Simulation summary

- BF on Ir(100): rev-vdW-DF2 net Bader charge on the adsorbate 0.11 e, work function change on adsorption (one adsorbate per 1.19 nm²) 0.20 eV, highest harmonic wavenumber of the adsorbate 1189 cm-1
- O$_2$ on the hfac-covered Rh(211) surface (1.7 hfac nm⁻²), 1.78 nm² cell, hfac: hexafluoroacetylacetonate: rev-vdW-DF2 (remark: the layer has a lower arrangement that the search missed; the search may have missed a lower arrangement of the layer) net Bader charge on the adsorbate -0.59 e, work function change on adsorption 0.15 eV, highest harmonic wavenumber of the adsorbate 798 cm-1
- Hf(NMe2)4 adsorbed on bare 4H-SiC(11-20), coverage 0.93 × 10¹⁴ cm⁻², molecular state: r2SCAN+rVV10 (remark: partly dissociated, with a bond stretched by over 18%) net Bader charge on the adsorbate -0.40 e, vacuum level shift on adsorption -2.45 eV
- CH$_2$C(C)CH on aluminum-terminated D0₂₃-structured ZrAl$_3$(110): rev-vdW-DF2 net Bader charge on the adsorbate -3.48 e, work function change on adsorption (one adsorbate per 1.47 nm²) -0.10 eV, highest harmonic wavenumber of the adsorbate 3019 cm-1